First-principles data

| compound | space group | system | functional | remark | result |
|---|---|---|---|---|---|
| La5YSb6 | C2/m | - | HSE06 | doubtful: it includes the strain energy of another functional's geometry | E_form -1.5 eV atom⁻¹ |
| Fe₂CoPt₂Ni₃ | Pmmm | under 16 GPa | PBEsol | - | V/N 11 A^3/atom |
| TaW₃S₅Te₃ | P3m1 | -1.5% equibiaxial strain in (0001) | rev-vdW-DF2 | - | V/N 20 A^3/atom |
| Mg₅Zn | Amm2 | - | PBEsol | - | E_form 0.0 eV atom⁻¹ |
| Ag₂In₂SnSb | R3m | - | LDA | - | V/N 24 A^3/atom |
| TiFeAs | P6̄2m | - | PBEsol+SOC | - | mean density of states in a window of roughly ±0.2 eV centred on EF 0.848 states/eV per atom |
| MgZrTe₂ | P6₃/mmc | - | r2SCAN | - | elastic stiffness c33 123.9 GPa; elastic stiffness c44 48.44 GPa; isotropic Poisson ratio (VRH) 0.269; longitudinal wave speed cL in a polycrystal 4.427 km/s; polycrystalline transverse sound velocity 2.490 km/s; Debye temperature ΘD from the average sound velocity 280.9 K |
| NbSi₅C₆ | P4̄m2 | - | PET-MAD-S 1.6 (machine-learned potential) | - | E_form -0.2 eV atom⁻¹ |
| PbGd₂NiO₅ | Immm | - | BEEF-vdW | - | magnetization M 1.8 μB/atom |
| MnO4 | P2/m | spins alternating (100) planes | rev-vdW-DF2 | - | mass per unit volume 3.785 g/cc; mean distance to the closest neighbouring atom 1.606 Å |
| K₂SeCl₄I₂ | I4/mmm | - | HSE06 | doubtful: it includes the strain energy of another functional's geometry | E_form -1.0 eV atom⁻¹ |
| Ru₂As₃P | Pm | -2.4% equibiaxial strain in (001) | PET-OMAD-S (machine-learned potential) | - | strain energy 19.58 meV/atom; average in-plane stress (σxx + σyy)/2 (tensile > 0) -8.489 GPa |
| Mg2Ta3O8 | C2/m | on the lattice of Mg2V3O8 | WC | doubtful: a missing or small moment may come from starting with too little spin, or none | mean density of states in a window of roughly ±0.4 eV centred on EF 0.261 states/eV per atom |
| Rb₂PbCd₂Se₄ | C2/m | under 6 GPa | PBEsol | - | calculated band gap Eg 1.0 eV |
| Sc₃Hf₂ZrIr₆ | Cmmm | - | BEEF-vdW | - | V/N 17 A^3/atom |
| MnGe | P213 | -2% biaxial strain in the (111) plane | r2SCAN | doubtful | V/N 13 A^3/atom |
| Sr₂Pt₆Si | C2/m | - | r2SCAN | - | E_form -0.8 eV atom⁻¹ |
| NaCdCO₃F | P6̄m2 | - | PBEsol | doubtful | directional harmonic mean hole mass ⟨1/mh*⟩⁻¹ 6.253 m_e |
| WNiRu₃ | Cm | - | PBEsol | - | E_form 0.0 eV atom⁻¹ |
| V5Te4 | I4/m | at 6 GPa | PBEsol+DMFT | doubtful: the result may owe much to the strain of another method's geometry | long-time d-shell moment in the paramagnet (maximum over sites) 0.482 Bohr magnetons; instantaneous d-shell moment (maximum over sites) 1.933 Bohr magnetons; QP mass enhancement 1.676 |
| BaSrBi₄O₁₂ | C2/m | -0.8% equibiaxial strain in (001) | PET-OMat-S (machine-learned potential) | - | V/N 17 A^3/atom |
| Co4Pt5Zn | P4/mmm | - | HSE06 | - | magnetization M 1.0 μB/atom |
| RhAl₂Cu₂ | P4/m | - | LDA (VWN) | - | calculated band gap Eg 0.0 eV |
| MnFePd2 | I4/mmm | on the lattice of TiFePd2 | r2SCAN | - | elastic stiffness c12 136.3 GPa; elastic stiffness c13 130.0 GPa; elastic stiffness c33 203.3 GPa; elastic stiffness c44 48.63 GPa; maximum atom-resolved spin moment 4.080 Bohr magnetons; isotropic Poisson ratio (VRH) 0.370 |